Simulation summary

r²SCAN+rVV10 run on amorphous SiO2 with 4.1 OH per nm², tris(dimethylamino)(methyl)silane adsorbed, 1.45 nm² cell (remark: not checked against measurements; one patch of a glass that a learned potential made; the slab has a lower form) finished: molecular adsorption energy (negative if bound) = -1.27 eV